Computed values

Formula; Space group; Theory; Energy of mixing from Ga4NAs3 and Al4NAs3 in the I-42m structure [meV/atom]
AlGa₃NAs₃; Cm, no. 8; GFN1-xTB (tight binding); -30.28